{"formula": "NbVMn4", "sg": "P1", "xc": "r2SCAN", "remark": "the magnetic order is undecided", "largest atom-resolved magnetic moment [Bohr magnetons]": 3.06, "μ_0M_s [T]": 0.13, "Fermi-level spin polarization magnitude [%]": 34}
{"formula": "MnCo2Al4(0001) surface", "sg": "R-3m", "xc": "r2SCAN", "E_vac − EF [eV]": 4.1}
{"formula": "Ag2HfSiO5", "sg": "P2_1/c", "xc": "r2SCAN", "atomic volume [Å^3/atom]": 13}
{"formula": "FeSnSe2O6", "sg": "P1", "xc": "r2SCAN+U+rVV10", "ΔEf [eV/atom]": -1.3}